Simulation summary

[HSE06-D3(BJ)//r²SCAN+rVV10 with a CCSD(T) cluster correction] α-cristobalite SiO2(101) with 4.9 F per nm², etch step (*O)3SiF + CH3F(g) → (*O)2SiF2 + *OCH3 (CH3F breaking the Si-O back bond), 1.63 nm² cell (remark: not checked against measurements): pre-reaction adsorption energy (negative = favorable) = -0.24 eV, energy change on forming the product from the separated reactants = 0.21 eV